Calculated properties

When TiAg₂Na₂S₄ [I-42m] is calculated with r²SCAN+rVV10, the bandgap pressure coefficient αP is 5.3 meV/GPa, the theoretical volumetric deformation potential of the energy gap is -0.16 eV, the theoretical direct-gap volume deformation potential aV is -0.68 eV and the bulk modulus (K) is 29.6 GPa.